Computed values

| Formula | Space group | Method | Formation energy [eV/atom] |
|---|---|---|---|
| Hf3PbO | Cmcm | r2SCAN meta-GGA | -1.04 |
| Hf3GeN2 | P63/mmc | r2SCAN meta-GGA | -1.41 |